{"compound": "Cd6 S1 Se4 Te1", "space_group": "Cm, no. 8", "method": "PW91", "remark": "doubtful: it includes the strain energy of another functional's geometry", "mixing enthalpy with respect to Cmc21 Cd₃SSe₂ and Cmc21 Cd₃TeSe₂ [meV/atom]": 2.945}